* 3C-SiC: r2SCAN formation energy -0.29 eV atom⁻¹; vs expt.: formation enthalpy -65.3 kJ/mol (cubic, beta, 298.15 K)
* HfGe2 [Fddd]: r2SCAN formation energy -0.43 eV atom⁻¹
* magnesium nickel vanadium oxide MgNi₁₀V₂O₁₆ [No. 166]: r²SCAN+U formation energy -1.59 eV atom⁻¹
* SrAs [P-62m]: r2SCAN formation energy -1.29 eV atom⁻¹
* GeB2O5 [P21/c]: HSE06 formation energy -2.05 eV atom⁻¹
* RuAs4 [P-1]: r²SCAN+rVV10 formation energy -0.25 eV atom⁻¹
* Ag2 Be1 Si1 Te4 [No. 82]: r²SCAN+rVV10 formation energy -0.17 eV atom⁻¹
* Cs1 Hf2 Si3 Te6 Zr4 [No. 12]: r2SCAN formation energy -1.00 eV atom⁻¹
* C1 Hf2 N4 [No. 164]: r2SCAN formation energy -1.31 eV atom⁻¹
* Ag1 Ca3 Cl1 F3 H1 [No. 44]: r2SCAN formation energy -2.63 eV atom⁻¹
* indium telluride In₃Te₄ [No. 166]: rev-vdW-DF2 formation energy -0.28 eV atom⁻¹
* hauerite (MnS₂) [No. 205]: r2SCAN formation energy -0.72 eV atom⁻¹; vs expt.: formation enthalpy -224 kJ/mol, or -0.774 eV/atom (298 K)
* thallium tantalum tungsten oxide TlTaWO₆ [No. 46]: r2SCAN formation energy -2.46 eV atom⁻¹
* Na2Al4O7 [P-1]: PBEsol formation energy -2.75 eV atom⁻¹
* As4 Ga2 Hg1 Si1 [No. 82]: r²SCAN+rVV10 formation energy -0.21 eV atom⁻¹
* lanthanum silver gold oxide La₂AgAuO₆ [No. 13]: r2SCAN formation energy -1.96 eV atom⁻¹